First-principles data

r2SCAN+rVV10 predicts that ordered Cd0.5Zn0.5SiAs2 (space group I-4, tetragonal) has a volume per atom of 22.4 Å3/atom.

DFT (r2SCAN) predicts that Al2Se2S (space group Imm2, orthorhombic) has an ε_elec from r2SCAN of 4.97.

DFT (r2SCAN) predicts that Sm3Co2Ge4(20-1) surface (space group C2/m, monoclinic) has a surface energy σ of 1.13 J/m2.

DFT (r2SCAN) gives CaCo2Ga3(110) surface (space group Cmcm, orthorhombic) a surface energy σ of 1.25 J/m2.

DFT (r2SCAN) gives LiFeF3 (space group Cmc21) a mass per unit volume of 3.60 g/cm^3, an energy above the convex hull of competing phases of 47 meV per atom and a cohesive energy of 4.44 eV atom⁻¹.

r2SCAN+rVV10 gives Sc4SbTe3 (space group I4/mmm) a mass per unit volume of 5.65 g/cm^3, an energy above the convex hull of competing phases of 50 meV per atom, a cohesive energy of 4.67 eV atom⁻¹ and a Fermi-level density of states of 0.58 per eV per atom.

DFT (r2SCAN) gives Fe5Al6 (space group I4/mmm) a calculated energy gap of 0.00 eV.

AFQMC on cohesion (against r2SCAN) predicts that ordered MgGe0.5Si0.5N2 (space group Pc, monoclinic) has an AFQMC correction to the cohesive energy of 0.04 eV atom⁻¹.